{"compound": "(1 1 0) zinc-blende ZnO surface", "system": "11.3 Å film", "method": "DFT-LDA", "ionization potential (IP) [eV]": 6.3, "experiment": "ZnO (P63mc): ionisation energy = 8 eV (approximate)"}